Computed values

ordered Sc0.1Al0.9N [P3m1, No. 156], neutral Vac(N); DFT (r2SCAN); change of the net moment by a vacancy 1 μB
intermetallic Mg2Ni3Pt [P63/mmc, No. 194], neutral Vac(Mg); DFT (r2SCAN); change of the net moment by a vacancy 0.10 μB
lead protactinium oxide PbPa2O6 [P-31m, No. 162], neutral Vac(O); DFT (r2SCAN); change of the net moment by a vacancy 0.00 μB
intermetallic Y5AgCdBi [Fmmm, No. 69], neutral Vac(Bi); DFT (r2SCAN); change of the net moment by a vacancy 0.00 μB